Simulation summary

Task: estimate the RPBE result for Pd at the Σ17 (410)[001] symmetric tilt grain boundary in fcc Cu (one solute atom per 0.79 nm²) (remark: only its sign in r2SCAN was checked against measurements).
Answer: Rice-Wang change in the work of separation per solute atom (negative if embrittling) (solute left where the cleavage finds it) 0.33 eV

Task: estimate the DFT-PBEsol result for La at the Cu/TiN coincidence phase boundary with (111) planes facing each other and N-terminated TiN (one solute atom per 0.66 nm², with TiN strained -2.4% and -2.4% to fit a 4:3 surface-cell match at 30° rotation) (remark: the same calculation in r2SCAN missed its lab check; an idealized interface, with no sites tried inside the TiN; may depend strongly on the coverage; the two sides sheared, so it depends on the coverage).
Answer: Rice-Wang change in the work of separation per solute atom (negative if embrittling) (solute on the TiN fracture surface) -5.48 eV

Task: estimate the RPBE result for Ar at the Σ13 (431) symmetric tilt grain boundary about [-111] in bcc Mo (1 solute atom per 1.01 nm²) (remark: only its sign in r2SCAN was checked against measurements).
Answer: Rice-Wang change in the work of separation per solute atom (negative if embrittling) (solute left where the cleavage finds it) -5.47 eV